{"formula": "α-SnS", "sg": "Pnma", "xc": "vdW-DF3-opt2", "net magnetic moment [μB/atom]": 0.00}
{"formula": "Na3MgPd2Hg4", "sg": "#127", "case": "wavelength: 633, thickness: 10", "xc": "PBEsol, for the best-conducting or the mean polarisation", "energy of the lowest plasmon for the best-conducting or the mean polarisation [eV]": 6.44}